First-principles data

We ran DFT-PBEsol on C3Si (P3m1) and found that its lowest optical phonon at the zone centre (negative if imaginary) is 324.7 cm⁻¹.
We ran DFT-PBEsol on AuPt3 (Pm-3m) (lattice fixed to that of Ni3Au) and found that its lowest optical phonon at the zone centre (negative if imaginary) is 205.3 cm⁻¹.
When monoclinic NaOH (P21/m) is calculated with DFT-r2SCAN, the lowest optical phonon at the zone centre (negative if imaginary) is -261.0 cm⁻¹, the mean electronic relative permittivity is 2.235 and the long-wavelength refractive index (mean over directions) is 1.495. In experiments on NaOH (orthorhombic, Cmcm), the refractive index is 1.47 (at 589 nm, middle principal value).
We ran DFT-r2SCAN on GeSiTa2 (Pmm2) (+1% strain applied along the [010] axis) and found that its lowest optical phonon at the zone centre (negative if imaginary) is 127.0 cm⁻¹.
We ran vdW-DF on γ′-Ni3Al (Pm-3m) and found that its lowest optical phonon at the zone centre (negative if imaginary) is 185.5 cm⁻¹.
When GeSi2 (Imm2) is calculated with DFT (LDA), the lowest optical phonon at the zone centre (negative if imaginary) is 104.0 cm⁻¹.
We ran DFT-PBEsol on O2Sn (P3221) and found that its lowest optical phonon at the zone centre (negative if imaginary) is 96.32 cm⁻¹ and its mean electronic relative permittivity is 3.964. In the lab, O2Sn (rutile, P42/mnm) shows an electronic permittivity of 3.9.
When Co2O4PtSn (C2/m) is calculated with PET-OMAD-S (machine-learned potential), the lowest optical phonon at the zone centre (negative if imaginary) is 73.40 cm⁻¹.
When hcp Ir (P63/mmc) (at 5 GPa) is calculated with PET-OMat-S (machine-learned potential), the lowest optical phonon at the zone centre (negative if imaginary) is 117.0 cm⁻¹.
We ran PET-OMAD-S (machine-learned potential) on Hf3Si5C4Ge4 (Pm) and found that its lowest optical phonon at the zone centre (negative if imaginary) is 37.98 cm⁻¹.
We ran MACE-MPA-0 (machine-learned potential) on CoFe2Pd (Cmmm) and found that its lowest optical phonon at the zone centre (negative if imaginary) is 85.58 cm⁻¹.
When AlN4Sc3 (I4/mmm) (+1% (001) biaxial strain, out-of-plane dimension fixed) is calculated with PET-MAD-S 1.6 (machine-learned potential), the lowest optical phonon at the zone centre (negative if imaginary) is -107.7 cm⁻¹.
We ran DFT-r2SCAN on CMg2Na4S2 (P4/mmm) and found that its lowest optical phonon at the zone centre (negative if imaginary) is 90.51 cm⁻¹.
When O6ScSr2Ta (Amm2) is calculated with DFT-PBEsol, the lowest optical phonon at the zone centre (negative if imaginary) is 36.19 cm⁻¹.
We ran DFT-PBEsol on HgZnS2 (P63mc) and found that its lowest optical phonon at the zone centre (negative if imaginary) is 24.72 cm⁻¹.
When Al3Fe3O4Te4 (R3m) is calculated with PET-OMat-S (machine-learned potential), the lowest optical phonon at the zone centre (negative if imaginary) is 19.80 cm⁻¹.
We ran MACE-MPA-0 (machine-learned potential) on AuCo2FeNi4 (Pmm2) and found that its lowest optical phonon at the zone centre (negative if imaginary) is 101.6 cm⁻¹.
When Mg3Cu2P2S (P4/mmm) is calculated with PET-OMAD-S (machine-learned potential), the lowest optical phonon at the zone centre (negative if imaginary) is 83.85 cm⁻¹.
When Pd5SeTl (P4/mmm) is calculated with MACE-MPA-0 (machine-learned potential), the lowest optical phonon at the zone centre (negative if imaginary) is 67.70 cm⁻¹.
When HgSTeZn (R3m) is calculated with Stillinger-Weber (force field), the lowest optical phonon at the zone centre (negative if imaginary) is 65.98 cm⁻¹.
We ran r2SCAN+D4 on InGa3Se2S2 (P3m1) and found that its lowest optical phonon at the zone centre (negative if imaginary) is 18.84 cm⁻¹.
We ran PET-MAD-S 1.6 (machine-learned potential) on HfNbSi4 (Amm2) and found that its lowest optical phonon at the zone centre (negative if imaginary) is 115.4 cm⁻¹.
We ran MACE-MPA-0 (machine-learned potential) on Pb2SSe (P4/mmm) and found that its lowest optical phonon at the zone centre (negative if imaginary) is -49.21 cm⁻¹.
We ran DFT-PBE on PbTiO2S (P4/mmm) and found that its lowest optical phonon at the zone centre (negative if imaginary) is -331.9 cm⁻¹.
We ran DFT-PBEsol on CsAlS2 (Fd-3m) and found that its lowest optical phonon at the zone centre (negative if imaginary) is -136.6 cm⁻¹, its mean electronic relative permittivity is 3.925, its long-wavelength refractive index (mean over directions) is 1.981 and its birefringence (extraordinary less ordinary index) is 0.000.
When Co2InNi (Cmmm) is calculated with MACE-MPA-0 (machine-learned potential), the lowest optical phonon at the zone centre (negative if imaginary) is -67.81 cm⁻¹.
We ran PET-OMat-S (machine-learned potential) on tetragonal SiS2 (I-42d) (+0.75% biaxial strain in the (001) plane) and found that its lowest optical phonon at the zone centre (negative if imaginary) is 106.3 cm⁻¹.
When LiOSeY (P3m1) (lattice fixed to that of YLiOTe) is calculated with MACE-MPA-0 (machine-learned potential), the lowest optical phonon at the zone centre (negative if imaginary) is 75.35 cm⁻¹.
We ran DFT-PBE on BrINa6O2 (P4/mmm) and found that its lowest optical phonon at the zone centre (negative if imaginary) is 59.93 cm⁻¹.
When marcasite FeTe2 (-3% strain applied along the [010] axis) is calculated with DFT-PBE, the lowest optical phonon at the zone centre (negative if imaginary) is 112.0 cm⁻¹.
We ran PET-OMat-S+D3(BJ) (machine-learned potential) on pyrite-type MgTe2 (Pa-3) and found that its lowest optical phonon at the zone centre (negative if imaginary) is 58.59 cm⁻¹.
When FeMgSe2 (Cm) is calculated with PET-OMat-S (machine-learned potential), the lowest optical phonon at the zone centre (negative if imaginary) is 46.66 cm⁻¹.